Computed values

formula, case, method, remark, result
wurtzite CoO(0001) with 5.7 bridging OH per nm² (a model of cobalt's native oxide), "reaction Ru(tmm)(CO)3 → Ru(tmm)(CO)2* + CO (Ru(tmm)(CO)3 = tricarbonyl(trimethylenemethane)ruthenium) at a full inhibitor layer of ethanol (bound by EtOH + OH* → C2H5O* + H2O; 5.7 per nm²), less one molecule per cell,, 1.40 nm² cell, gas at 10 Pa", transition-state theory on rev-vdW-DF2//r2SCAN+rVV10, "not checked against measurements; from a constrained structure, not a true saddle; this method nearly closes the oxide's gap; with estimated vibrations", "log10 of the first-order rate constant for reaction of the adsorbed species, in s⁻¹, at 250 °C -11.8"
bare Mo(110), "reaction MoO2Cl2 → MoOCl2* + O* at a full inhibitor layer of pinacolborane (bound by HBpin → BC6H12O2* + ½ H2; 2.6 per nm²), 1.54 nm² cell, gas at 10 Pa", transition-state theory on optB88-vdW//r2SCAN+rVV10, "not checked against measurements; from a constrained structure, not a true saddle; its electronic state is in doubt; the adsorbed precursor is ionized, so this holds only at about one per cell; the top may be a constrained point on the way into the layer; with estimated vibrations", "log10 of the first-order rate constant for reaction of the adsorbed species, in s⁻¹, at 400 °C -1.6"
bare cobalt(0001), "reaction CoCp(CO)2 → Co(CO)2* + C5H5* (CoCp(CO)2 = dicarbonyl(cyclopentadienyl)cobalt) at a full inhibitor layer of aniline (bound by aniline → C6H6N* + ½ H2; 2.0 per nm²), less one molecule per cell,, 1.47 nm² slab cell, gas phase at 10 Pa", transition-state theory on optB88-vdW//r2SCAN+rVV10, "not checked against measurements; from a constrained structure, not a true saddle; other bonds change too; with estimated vibrations", "log10 of the first-order rate constant for reaction of the adsorbed species, in s⁻¹, at 250 °C -0.6"
bare tungsten(110), "reaction Si(OH)(OtBu)3 → Si(OH)(OtBu)2* + OtBu* (Si(OH)(OtBu)3 = tris(tert-butoxy)(hydroxy)silane) at a full inhibitor layer of (dimethylamino)trimethylsilane (bound by SiMe3(NMe2) → SiC5H14N* + ½ H2; 2.0 per nm²), 1.48 nm² slab cell, gas phase at 10 Pa", transition-state theory on optB88-vdW//r2SCAN+rVV10, "not checked against measurements; from a constrained structure, not a true saddle; the inhibitors move aside, over an unknown barrier; with estimated vibrations", "log10 of the first-order rate constant for reaction of the adsorbed species, in s⁻¹, at 250 °C -56.1"
0.25 ML O(hcp)/Ru(0001) in the (2×2) phase, "reaction [C6H5N]H* + Hf(NMe2)4 → [C6H5N]Hf(NMe2)3* + HNMe2 (Hf(NMe2)4 = tetrakis(dimethylamido)hafnium) at a full inhibitor layer of aniline (bound by aniline → C6H6N* + ½ H2; 4.0 per nm²), 1.76 nm² slab cell, gas phase at 10 Pa", transition-state theory on optB88-vdW//r2SCAN+rVV10, "not checked against measurements; from a constrained structure, not a true saddle; with estimated vibrations", "log10 of the first-order rate constant for reaction of the adsorbed species, in s⁻¹, at 250 °C -30.4"
bare TiC(100) surface, "reaction Hf(NMe2)4 → C8H23HfN4* + H* (by C-H scission; Hf(NMe2)4 = tetrakis(dimethylamido)hafnium) at a full inhibitor layer of butanethiol (bound by BuSH → C4H9S* + H*; 2.5 per nm²), 1.21 nm² slab cell, gas phase at 10 Pa", transition-state theory on rev-vdW-DF2//r2SCAN+rVV10, not checked against measurements; an unconfirmed saddle; with estimated vibrations, "log10 of the first-order rate constant for reaction of the adsorbed species, in s⁻¹, at 250 °C 0.5"
silicon (100)-(2×1) surface in which every dimer carries one NH2 group and one hydrogen atom (NH2 always on the same side of the row), "reaction [C4H9S]* + MoO2Cl2 → Cl* + [C4H9S]MoO2Cl at a full inhibitor layer of butanethiol (bound by BuSH + NH2* → C4H9S* + NH3; 3.4 per nm²), less one molecule per cell,, 1.18 nm² slab cell, gas phase at 10 Pa", transition-state theory on rev-vdW-DF2//r2SCAN+rVV10, not checked against measurements; with estimated vibrations, "log10 of the first-order rate constant for reaction of the adsorbed species, in s⁻¹, at 400 °C 1.3"
OH-terminated monoclinic HfO2(-111) (2.3 terminal and 2.3 bridging OH nm⁻²), "reaction O-H* + Ru(dmbd)(CO)3 → O-Ru(CO)3(dmbd·H)* (Ru(dmbd)(CO)3 = tricarbonyl(2,3-dimethylbutadiene)ruthenium), 1.31 nm² slab cell, gas phase at 10 Pa", transition-state theory on optB88-vdW//r2SCAN+rVV10, r2SCAN+rVV10 missed its lab check on sticking probabilities; a lower path may exist; with estimated vibrations, "log10 of the first-order rate constant for reaction of the adsorbed species, in s⁻¹, at 250 °C -4.5"
hydroxylated w-ZnO(0001) with 5.6 bridging OH nm⁻², "reaction HfCl4 → HfCl3* + Cl* at a full inhibitor layer of (dimethylamino)trimethylsilane (bound by SiMe3(NMe2) + H* → SiC3H9* + C2H7N; 2.8 per nm²), 1.44 nm² slab cell, gas phase at 10 Pa", transition-state theory on HSE06-D3(BJ)//r2SCAN+rVV10, not checked against measurements; the polar slab has an unscreened field; with estimated vibrations, "log10 of the first-order rate constant for reaction of the adsorbed species, in s⁻¹, at 250 °C 1.6"
bare TiN(100) surface, "reaction [C7H8N]* + Ru(EtCp)2 → EtCp* + [C7H8N]Ru(EtCp) (Ru(EtCp)2 = bis(ethylcyclopentadienyl)ruthenium) at a full inhibitor layer of p-toluidine (bound by toluidine → C7H8N* + ½ H2; 5.6 per nm²), less one molecule per cell,, 1.78 nm² slab cell, gas phase at 10 Pa", transition-state theory on optB88-vdW//r2SCAN+rVV10, "not checked against measurements; a surface atom is drawn up, over an unknown barrier; an inhibitor lifts off the surface, over an unknown barrier; from a constrained structure, not a true saddle; its electronic state is in doubt; with estimated vibrations", "log10 of the first-order rate constant for reaction of the adsorbed species, in s⁻¹, at 250 °C -53.3"
amorphous SiO2 with 4.1 OH per nm², "reaction O-H* + HfCl4 → O-HfCl3* + HCl at a full inhibitor layer of phenylphosphonic acid (bound by PhPO3H2 + OH* → PC6H6O3* + H2O; 3.4 per nm²), less one molecule per cell,, 1.45 nm² cell, gas at 10 Pa", transition-state theory on optB88-vdW//r2SCAN+rVV10, not checked against measurements; one patch of a glass that a learned potential made; the slab has a lower form; with estimated vibrations, "log10 of the first-order rate constant for reaction of the adsorbed species, in s⁻¹, at 250 °C -2.5"
amorphous MoO3 with 4.1 OH per nm² (a model of molybdenum's native oxide), "reaction Ru(EtCp)2 → C14H17Ru* + H* (by C-H scission; Ru(EtCp)2 = bis(ethylcyclopentadienyl)ruthenium) at a full inhibitor layer of pyridine (bound by pyridine → C5H4N* + H*; 2.0 per nm²), 1.46 nm² cell, gas at 10 Pa", transition-state theory on HSE06-D3(BJ)//r2SCAN+rVV10, "not checked against measurements; a higher saddle may lie on the way; a structure isn't fully relaxed; from a constrained structure, not a true saddle; its electronic state is in doubt; one patch of a glass that a learned potential made; with estimated vibrations", "log10 of the first-order rate constant for reaction of the adsorbed species, in s⁻¹, at 250 °C -20.3"
Ru(0001) surface covered by disordered RuO2 with 3.8 OH/nm² (Ru native-oxide model), "reaction Hf(NMe2)4 → C8H23HfN4* + H* (by C-H scission; Hf(NMe2)4 = tetrakis(dimethylamido)hafnium) at a full inhibitor layer of bis(dimethylamino)dimethylsilane (bound by SiMe2(NMe2)2 + H* → SiC4H12N* + C2H7N; 1.9 per nm²), 1.57 nm² slab cell, gas phase at 10 Pa", transition-state theory on optB88-vdW//r2SCAN+rVV10, not checked against measurements; its electronic state is in doubt; one patch of a glass that a learned potential made; with estimated vibrations, "log10 of the first-order rate constant for reaction of the adsorbed species, in s⁻¹, at 250 °C 3.6"
"bare cubic TaN(100), distorted", "reaction SiMe3(NMe2) → SiMe3* + NMe2* (SiMe3(NMe2) = (dimethylamino)trimethylsilane), 1.54 nm² cell, gas at 10 Pa", transition-state theory on optB88-vdW//r2SCAN+rVV10, r2SCAN+rVV10 missed its lab check on sticking probabilities; a structure isn't fully relaxed; its electronic state is in doubt; the ideal slab's distortion is peculiar to this cell; the saddle may be that of another motion, "log10 of the first-order rate constant for reaction of the adsorbed species, in s⁻¹, at 250 °C 8.4"
bare Si0.5Ge0.5(100) slab whose surface dimers are buckled with p(2×2) periodicity, "reaction Si3H8 → Si2H5* + SiH3*, 1.22 nm² slab cell, gas phase at 10 Pa", transition-state theory on rev-vdW-DF2//r2SCAN+rVV10, this method missed its lab check on sticking probabilities; a lower path may exist; one random arrangement of the alloy; with estimated vibrations, "log10 of the first-order rate constant for reaction of the adsorbed species, in s⁻¹, at 250 °C 5.8"
amorphous Al2O3 with 7.2×10¹⁴ OH/cm², "reaction [C5H7O2]* + Hf(NMe2)4 → NMe2* + [C5H7O2]Hf(NMe2)3* (Hf(NMe2)4 = tetrakis(dimethylamido)hafnium) at a full inhibitor layer of acetylacetone (enol) (bound by Hacac + OH* → C5H7O2* + H2O; 3.6 per nm²), 1.11 nm² slab cell, gas phase at 10 Pa", transition-state theory on r2SCAN+rVV10, "not checked against measurements; from a constrained structure, not a true saddle; one patch of a glass that a learned potential made; the slab has a lower form; the top may be a constrained point on the way into the layer; with estimated vibrations", "log10 of the first-order rate constant for reaction of the adsorbed species, in s⁻¹, at 250 °C -9.1"